- ballistically displaced Tl in GaAs subjected to −0.25% strain: DFT (PBEsol) Frenkel energy 4.82 eV, relaxation volume of the pair -4.05 Å3